Simulation summary

alpha-BeO, pressure: 12 GPa | PET-OMAD-S (machine-learned potential) | bulk modulus: 261 GPa; vs experimental value: BeO (wurtzite, P63mc) at ambient pressure: bulk modulus = 220.1 GPa